HSE06 run on wurtzite GaN (space group P63mc), Cd on Ga's site next to Sc on Ga's site, charge 0, spin 1/2, about Cs symmetry, nucleus: Ga with 4 N at 1.89 to 1.96 Å, 3.92 Å from the atom with the most spin, mean of 2 alike (remark: the isotropic part lacks core polarization) finished: isotropic ⁶⁹Ga hyperfine coupling a = -11.1 MHz, axial ⁶⁹Ga hyperfine coupling b (A∥ = a + 2b) = -0.20 MHz